Nb₂O₃PdS₃ [Cm, #8], Oᵢ⁰ center, 27-atom cell, chemical potentials of the pure elements
functional: MACE-MPA-0 (machine-learned potential)
remark: doubtful: it includes the strain energy of another functional's geometry
defect formation energy: -0.89 eV

HfTa2Ge6 [C222], neutral Ge vacancy (next to 5 Ge, 3 Hf and 2 Ta), 36-atom cell, from the pure elements
functional: DFT-LDA
remark: doubtful: it includes the strain energy of another functional's geometry
defect formation energy: 2.11 eV

AlCo₄Ti [F4̄3m, #216], Va_Al⁰ center, 24-atom cell, chemical potentials of the pure elements
functional: SevenNet-l3i5 (machine-learned potential)
defect formation energy: 2.98 eV

C₃Hf₂W₂ [R3̄m, #166], Va_Hf⁰ center, 28-atom cell, chemical potentials of the pure elements
functional: GGA-PBE
defect formation energy: 2.95 eV

α-MoTe₂, Va_Mo⁰ center, +1% biaxial (0001) strain, 24-atom supercell, Mo-rich conditions
functional: MACE-MPA-0 (machine-learned potential)
remark: doubtful: it includes the strain energy of another functional's geometry
defect formation energy: 2.09 eV

black As, Asᵢ⁰ center, 24-atom cell, chemical potentials of the pure elements
functional: PBE+D3(BJ)
defect formation energy: 2.19 eV

AlCo₂Nb [P4/mmm, #123], Va_Al⁰ center, 32-atom cell, chemical potentials of the pure elements
functional: GGA-PBEsol
defect formation energy: 4.00 eV

cubic AsIn [F4̄3m, #216], Fᵢ⁰ center, 32-site supercell, μ_As at the As-rich limit
functional: WC
remark: doubtful: it includes the strain energy of another functional's geometry
defect formation energy: -2.24 eV